formula; symmetry; system; functional; remark; surface energy [J/m^2]
nickel silicide Ni3Si4; C2/m, #12; (001) slab, 4.5 Å thick film; HISS; doubtful: it includes the strain energy of another functional's geometry; 1.69
Pt2In3 intermetallic; P-3m1, #164; (10-10) slab, 3.9 Å thick film; r²SCAN; -; 1.26
Pt2Ag3 intermetallic; I4/mmm, #139; (101) slab, 11.0 Å thick film; SevenNet-0 (machine-learned potential); -; 1.30
Sr4AuGa intermetallic; P4/mmm, #123; (110) slab, 10.9 Å thick film; vdW-DF-C09; doubtful: it includes the strain energy of another functional's geometry; 0.76
WIr intermetallic; P4/mmm, #123; (110) slab, 9.7 Å thick film; LDA; doubtful: it includes the strain energy of another functional's geometry; 3.97
Ir4RhAl5 intermetallic; P4/mmm, #123; (110) slab, 6.3 Å thick film; LDA; doubtful: it includes the strain energy of another functional's geometry; 2.53
rubidium potassium calcium hydride RbKCaH4; I4mm, #107; (100) slab, 4.4 Å thick film; PET-OMAD-S (machine-learned potential); -; 0.26
vacancy-ordered double perovskite K2TiCl6; -; (111) slab, 16.9 Å thick film; r²SCAN; -; 0.08
Au2Cu intermetallic; I4/mmm, #139; (001) slab, 22.9 Å thick film; r²SCAN+rVV10; doubtful: it includes the strain energy of another functional's geometry; 1.11
calcium vanadium nitride Ca3VN3; Cmcm, #63; (001) slab, 7.5 Å thick film; r²SCAN; -; 0.99
TiMn2Ga3; Cmmm; (100) surface, 7.6 Å film; PBEsol; doubtful; 1.59
InGa2Sn; P4/nmm; (101) surface, 8.2 Å film; PET-OMat-S (machine-learned potential); -; 0.29
calcium mercury oxide CaHgO2; P63/mmc, #194; (11-20) slab, 3.6 Å thick film; r²SCAN; -; 0.57
magnesium rhodium silicide MgRh2Si; Fm-3m, #225; (110) slab, 6.3 Å thick film; r²SCAN; -; 1.52
MgScAu2 intermetallic; Fm-3m, #225; (110) slab, 14.0 Å thick film; r²SCAN; -; 1.14
Ru2PtGa3 intermetallic; P4/mmm, #123; (101) slab, 8.6 Å thick film; r²SCAN+rVV10+SOC; -; 2.42
titanium iridium silicide Ti2IrSi2; P4/mbm, #127; (100) slab, 12.2 Å thick film; r²SCAN+rVV10; doubtful: it includes the strain energy of another functional's geometry; 2.54
ZrNi2Si2; I4/mmm; (100) surface, 11.2 Å film; mBEEF; doubtful: it includes the strain energy of another functional's geometry; 2.36
Ba4PbAt4; C2/m; (001) surface, 10.6 Å film; WC; doubtful: it includes the strain energy of another functional's geometry; 0.09
erbium cobalt silicide ErCo2Si2; I4/mmm, #139; (100) slab, 7.6 Å thick film; PBEsol; -; 2.31
SrPuO4; R-3m; (11-20) surface, 3.9 Å film; MACE-MPA-0 (machine-learned potential); -; 0.47
potassium palladium hydride KPdH; Cmcm, #63; (100) slab, 10.9 Å thick film; vdW-DF2; doubtful: it includes the strain energy of another functional's geometry; 0.39
cadmium zinc selenide CdZn2Se3; P31m, #157; (10-10) slab, 6.1 Å thick film; PET-OMAD-S (machine-learned potential); -; 0.34
lithium tin bromide LiSnBr3; R3c, #161; (11-20) slab, 3.6 Å thick film; PBEsol; -; 0.14